Computed values

CaTe2O7 in P3121, #152 by DFT-r2SCAN => shear modulus 77 GPa, Young's modulus 187 GPa
Ni2PtGa in P4/mmm, #123 by DFT-r2SCAN => shear modulus 92 GPa, Young's modulus 240 GPa
KAgMo3O10 in Pnma by r2SCAN+U => shear modulus 25 GPa, Young's modulus 62 GPa
CoSO4 (cobalt sulfate) in Cmcm, #63 by r2SCAN+U => shear modulus 44 GPa, Young's modulus 111 GPa
WMo2C2O2 in R-3m, #166 by DFT-r2SCAN => shear modulus 67 GPa, Young's modulus 168 GPa
Mn2IrB2 in Cmmm by DFT-r2SCAN => shear modulus 163 GPa, Young's modulus 395 GPa
MoTc2Be in Fm-3m, #225 by DFT-r2SCAN => shear modulus 81 GPa, Young's modulus 221 GPa
Pd12Cu3Sb4 in I-43d, #220 by DFT-r2SCAN => shear modulus 23 GPa, Young's modulus 66 GPa
Rh2SnAs in P21, #4 by r2SCAN+rVV10 => shear modulus 26 GPa, Young's modulus 70 GPa
Al8O7Cl8 in Pmm2 by r2SCAN+rVV10 => shear modulus 34 GPa, Young's modulus 82 GPa
rock-salt niobium carbide in Fm-3m, #225 by r2SCAN+rVV10 => shear modulus 218 GPa, Young's modulus 532 GPa [measured: shear modulus 200 GPa (cubic, 293 K), Young's modulus 580 GPa]
Th5Be4Ga2Ge2Si3 in Cmcm, #63 by DFT-r2SCAN => shear modulus 60 GPa, Young's modulus 151 GPa
CaRuO4 in Pbcn, #60 by r2SCAN+rVV10 => shear modulus 34 GPa, Young's modulus 91 GPa
MoO3 (molybdenum trioxide) in Fdd2, #43 by DFT-r2SCAN => shear modulus 22 GPa, Young's modulus 54 GPa
ZrMoO4 in I41/amd, #141 by r2SCAN+U => shear modulus 141 GPa, Young's modulus 360 GPa
Sr4Hf3Si(BO3)8 in R-3 by r2SCAN+rVV10 => shear modulus 53 GPa, Young's modulus 139 GPa
K4Ba4Bi4HfSn3O24 in I4mm, #107 by DFT-r2SCAN => shear modulus 89 GPa, Young's modulus 219 GPa
MnCo2Sn3 in Cmmm, #65 by DFT-r2SCAN => shear modulus 59 GPa, Young's modulus 147 GPa
AgZnAl in P-3m1, #164 by DFT-r2SCAN => shear modulus 18 GPa, Young's modulus 50 GPa
CsTaF6 (cesium hexafluorotantalate) in R-3m, #166 by DFT-r2SCAN => shear modulus 6 GPa, Young's modulus 17 GPa
KSrCa3Co8GaGe7 in I4mm, #107 by r2SCAN+rVV10 => shear modulus 28 GPa, Young's modulus 67 GPa
MgZnSe2 in Pna21, #33 by r2SCAN+rVV10 => shear modulus 21 GPa, Young's modulus 57 GPa
Mg2GeO4 (magnesium orthogermanate) in Fd-3m, #227 by DFT-r2SCAN => shear modulus 109 GPa, Young's modulus 272 GPa [measured: shear modulus 110 GPa (spinel, single crystal, 298 K)]
Co2Ga4O9 in C2/m, #12 by r2SCAN+U => shear modulus 89 GPa